Calculated properties

We ran r2SCAN+rVV10 on the band of the Si-O stretch of OH bonded to Si (one mode per cell) at the reacting site after the step O-H* + GaMe3 → O-GaMe2* + CH4 on α-cristobalite SiO2(101) with 4.9 single silanols per nm² (1.6 nm² cell) (remark: the product may have lower forms) and found that its mean length of the stretching bonds is 1.628 Å and its Cartesian force constant between the bond's two atoms (along the bond) is 26.3 eV/Å².